Compound; Symmetry; System; Method; Remark; Result
AgAuAl; Amm2; -; GGA-PBEsol; -; atomic volume 16.0 Å3/atom
Ni₇Ta; Fm-3m; -; GGA-PBEsol; -; "lattice parameter along the a axis 7.098 Å; density 10.99 g/cm3; average nearest-neighbor distance 2.510 Å; shortest Ni–neighbor distance in the first coordination shell 2.510 Å; longest Ni bond length in the first coordination shell 2.510 Å"
GaTi₂N MAX phase; -; +0.8% uniaxial deformation along [1-100]; GGA-PBEsol; -; "average DOS within approximately ±0.2 eV of the Fermi level 0.416 states/eV per atom; strain energy 0.685 meV atom⁻¹; uniaxial stress (tension positive) 2.128 GPa"
Au2HgGeS4; I-42m; -; WC; doubtful: it includes the strain energy of another functional's geometry; enthalpy of formation -0.08 eV per atom
IrRu8; I4/mmm; -; SevenNet-l3i5 (machine-learned potential); -; "arithmetic mean of the Voigt and Reuss shear moduli 99.70 GPa; polycrystalline Young's modulus (Hill) 271.5 GPa; elastic stiffness coefficient c11 490.3 GPa; elastic stiffness coefficient c12 199.5 GPa; elastic stiffness coefficient c13 288.1 GPa; elastic stiffness coefficient c33 414.0 GPa"
In₅MnYb; P4/mmm; -; MACE-MPA-0 (machine-learned potential); -; "elastic stiffness coefficient c44 28.29 GPa; νH 0.270; longitudinal acoustic velocity (polycrystalline average) 3.156 km s⁻¹; polycrystalline shear wave velocity 1.772 km s⁻¹; Debye temperature (elastic) 202.8 K"
SnAu₃; Fm-3m; -; GGA-PBEsol; -; enthalpy of formation -0.04 eV per atom
In₂Sb₂S₃Te₃; P2/m; -; TPSS; doubtful; average DOS within approximately ±0.2 eV of the Fermi level 0.248 states/eV per atom
TiWSr₂O₆; C2/m; -; r²SCAN; -; average DOS within approximately ±0.2 eV of the Fermi level 0.283 states/eV per atom
In₅AuSc; P4/mmm; -; GGA-PBEsol; -; enthalpy of formation -0.24 eV per atom
SnCo₂Hf; P4₂/mmc; -; r²SCAN; -; "average DOS within approximately ±0.4 eV of the Fermi level 0.287 states/eV per atom; near-EF spin polarization 76.74 %; maximum local spin moment 1.214 Bohr magnetons"
Hg₂CdMgTe₄; P4mm; -; PET-MAD-S 1.6 (machine-learned potential); -; "elastic stiffness coefficient c44 18.70 GPa; νH 0.301; longitudinal acoustic velocity (polycrystalline average) 3.163 km s⁻¹; polycrystalline shear wave velocity 1.687 km s⁻¹; Debye temperature (elastic) 184.6 K"